{"formula": "BuSH adsorbed on TiN(111), with a full layer of O in the places of the next N", "case": "intact molecule, surface coverage 1.08 nm^-2", "xc": "vdW-DF2", "remark": "the slab relaxes otherwise than in r2SCAN+rVV10; an idealized termination", "d_min(S_ads-Ti_surf) [angstrom]": 2.58}